Calculated properties

Task: estimate the PBEsol result for aluminum diboride in P6/mmm (wavelength: 250, thickness: 10).
Answer: polarization contrast in reflectance at 250 nm 33 points